Simulation summary

[rev-vdW-DF2] IrCl₂(ads) on IrSi(011) (b < a < c setting) with outermost Si layer: shortest Ir-Si distance (adsorbate Ir, surface Si) = 2.40 Å, d_min(Ir_ads-Ir_surf) = 2.65 Å, shortest Cl-Si distance (adsorbate Cl, surface Si) = 2.25 Å, maximum Ir–Cl bond distance in the adsorbate = 2.52 Å